Simulation summary

| Formula | System | Functional | Remark | Lower bound on the magnitude of the TS imaginary frequency [1/cm] |
|---|---|---|---|---|
| Cl-terminated Si$_{0.5}$Ge$_{0.5}$(100)-(2×1) with one Cl per dimer atom | etch step (*Si)GeCl3 → *SiCl + GeCl2(g) (GeCl2 leaving; once the site has reacted with 2 HCl), 1.22 nm² cell, at the germanium atom that initially has bonds of 2.15, 2.15 and 2.15 Å to chlorine and 2.43 Å to silicon and loses the 2.15 and 2.43 Å bonds | r2SCAN+rVV10 | includes the strain of a crowded layer; one random arrangement of the alloy; so low a frequency is only rough | 41 |
| monolayer WSe2 | etch step ClF3(g) → ClF2 (near the surface, with no covalent bond to it) + F (on 1 Se), where the ClF2 is held as an anion (ClF3 breaking its Cl-F bond), 1.51 nm² cell | r2SCAN+rVV10 | so low a frequency is only rough | 60 |
| (0001) surface of α-Al$_{2}$O$_{3}$, hydroxylated with 15.3 bridging OH per nm² | reaction O-AlMeCl* + H2O2 → O-AlCl(OMe)* + H2O (oxidant's insertion; following O-H* + AlMe2Cl → O-AlMeCl* + CH4; the grafted Al is bonded to one O and two OH of the surface), calculated in a cell of 1.37 square nanometers | r2SCAN+rVV10 | a structure isn't fully relaxed | 315 |
| amorphous Si$_{2}$N$_{2}$O with 1.7 × 10¹⁴ NH$_{2}$/cm², 3.4 × 10¹⁴ OH/cm² and 3.4 × 10¹⁴ NH/cm² | etch step (*NH)2(*O)Si(OH) + H2O(g) + H2O(g) → (*NH)2Si(OH)2 + *OH + H2O(g) (H2O breaking the Si-O back bond, with a second H2O as the proton's relay), 1.18 nm² slab cell, reaction at the Si with starting bonds of 1.62 and 1.66 Å to O and 1.70 and 1.73 Å to N, of which the 1.66 Å one is cleaved | r2SCAN+rVV10 | one patch of a glass that a learned potential made; one site of one small amorphous model; the surface is metastable, as it has a lower form | 252 |